First-principles data

Q: What does rev-vdW-DF2 give for Sb₃Te₂Se [P-3m1]?
A: The net spin moment is 0.00 Bohr magnetons per atom.

Task: estimate the r2SCAN+U result for Ba₄Nd₄Cu₄MnTi₃O₂₂ [P4mm] (remark: 4f moments left out; the magnetic order is undecided).
Answer: net spin moment 0.08 Bohr magnetons per atom

Task: estimate the r2SCAN meta-GGA result for Ba₄Sc₃O₁₀ [I4/mmm] (remark: the magnetic order is undecided).
Answer: net spin moment 0.18 Bohr magnetons per atom

Q: What does r2SCAN+rVV10 give for Zn₃BeSe₄ [P-43m]?
A: The net spin moment is 0.00 Bohr magnetons per atom.

Q: What does r2SCAN meta-GGA give for MgAu₂SnS₄ [P-4]?
A: The net spin moment is 0.00 Bohr magnetons per atom.

Task: estimate the r2SCAN meta-GGA result for Sc₂V₃O₈ [C2/m].
Answer: net spin moment 0.00 Bohr magnetons per atom

Q: What does r2SCAN meta-GGA give for Hf2CoAl8 [P4/mmm]?
A: The net spin moment is 0.00 Bohr magnetons per atom.

Q: What does DFT (PBEsol) give for spinel CuTi2S4 [Fd-3m]?
A: The net spin moment is 0.00 Bohr magnetons per atom.

Q: What does r2SCAN+U give for Mn₅Ti(PO₄)₆ [P1] (remark: the magnetic order is undecided)?
A: The net spin moment is 0.36 Bohr magnetons per atom.

Task: estimate the r2SCAN meta-GGA result for ThNb₂C₂ [C2/c].
Answer: net spin moment 0.00 Bohr magnetons per atom

Task: estimate the r2SCAN meta-GGA result for TiCu4Al [P3m1].
Answer: net spin moment 0.00 Bohr magnetons per atom

Q: What does r2SCAN+rVV10 give for P [C2/m]?
A: The net spin moment is 0.00 Bohr magnetons per atom.

Task: estimate the r2SCAN meta-GGA result for Sm₃FeAlS₇ [P6₃] (remark: 4f moments left out).
Answer: net spin moment 0.00 Bohr magnetons per atom

Task: estimate the r2SCAN meta-GGA result for TiSnO₄ [Cmmm].
Answer: net spin moment 0.00 Bohr magnetons per atom

Q: What does HSE06 hybrid DFT give for AlCrSbO6 [P42nm]?
A: The net spin moment is 0.00 Bohr magnetons per atom.

Q: What does r2SCAN meta-GGA give for Fe₃NiP₂ [P-62m]?
A: The net spin moment is 0.00 Bohr magnetons per atom.

Task: estimate the r2SCAN+U+rVV10 result for TiV₂O₄ [Fd-3m].
Answer: net spin moment 0.00 Bohr magnetons per atom

Task: estimate the r2SCAN meta-GGA result for Y₁₂Co₆Ag [Im-3].
Answer: net spin moment 0.04 Bohr magnetons per atom

Task: estimate the r2SCAN meta-GGA result for Ti₃Ru [Immm].
Answer: net spin moment 0.00 Bohr magnetons per atom

Task: estimate the r2SCAN meta-GGA result for Cs₃LiPb₄ [Cmcm].
Answer: net spin moment 0.00 Bohr magnetons per atom

Q: What does r2SCAN meta-GGA give for Pt₃Si [C2/m]?
A: The net spin moment is 0.00 Bohr magnetons per atom.

Task: estimate the r2SCAN+rVV10 result for SrCa₂N₂ [P-3m1].
Answer: net spin moment 0.00 Bohr magnetons per atom

Q: What does r2SCAN meta-GGA give for Ti₂Si [P-62m]?
A: The net spin moment is 0.00 Bohr magnetons per atom.

Task: estimate the r2SCAN meta-GGA result for LiAlTiO₄ [P4₃22].
Answer: net spin moment 0.00 Bohr magnetons per atom